DFT results

r2SCAN+rVV10 run on triclinic C₁₅H₁₇Br₂FeN₂O₃ [P1̄, No. 2] finished: mean Bader charge (N) = -1.25 e, mean Bader charge (H) = 0.07 e, mean Bader charge (Fe) = 1.83 e, mean Bader charge (C) = 0.22 e, mean Bader charge (O) = -1.20 e, mean Bader charge (Br) = -0.11 e
r2SCAN+rVV10 run on rhombohedral rubidium lithium indium chloride (RbLi₂InCl₆) [R3̄, No. 148] finished: mean Bader charge (Rb) = 0.89 e, mean Bader charge (Li) = 0.91 e, mean Bader charge (In) = 1.75 e, mean Bader charge (Cl) = -0.74 e
r2SCAN meta-GGA run on tetragonal Cu-Ag-Au compound CuAg₂Au₉ [P4/mmm, No. 123] finished: mean Bader charge (Cu) = 0.43 e, mean Bader charge (Ag) = 0.29 e, mean Bader charge (Au) = -0.11 e
r2SCAN meta-GGA run on tetragonal Ba-Mg-Ga-Al compound BaMgGa₂Al [I4̄m2, No. 119] finished: mean Bader charge (Ba) = 1.17 e, mean Bader charge (Mg) = 1.43 e, mean Bader charge (Ga) = -1.48 e, mean Bader charge (Al) = 0.35 e